Computed values

DFT (r2SCAN) run on tetragonal Al2CuCoRu2 (space group P4/mmm), (110) face, 8.2 Å film finished: surface energy = 2.22 J/m2
DFT (r2SCAN) run on monoclinic Sn2Au3Ge2 (space group C2/m), (001) face, 12.5 Å film finished: surface energy = 0.78 J/m2